| Crystal | Symmetry | Theory | Remark | E_form [eV/atom] |
|---|---|---|---|---|
| SnAt2 | P6_3mc | DFT-PBEsol | doubtful: it includes the strain energy of another functional's geometry | -0.56 |
| Au5Al | P4/mmm | DFT (r2SCAN) | - | -0.14 |